Computed values

the study of doping limits (r2SCAN, against HSE06's band edges) predicts that cubic perovskite rubidium tantalate has a p-type pinning energy relative to the VBM of 1.09 eV and a CBM energy minus n-type Fermi-level pinning energy of -1.01 eV. the study of doping limits (r2SCAN, against HSE06's band edges) predicts that thortveitite-type indium pyrosilicate has a p-type pinning energy relative to the VBM of 1.41 eV and a CBM energy minus n-type Fermi-level pinning energy of -0.70 eV.